DFT results

r2SCAN predicts that the (0001) surface of Ba5Al5Sn (P-6m2) (remark: on the Ba side of (0001), next to Al and Ba) has a dissociative adsorption barrier of gas-phase H2 (r2SCAN) of 0.3 eV, a r2SCAN transition-state energy for H2 dissociation of 0.30 eV and a r2SCAN energy of H2 fragments coadsorbed on neighboring sites of -0.74 eV.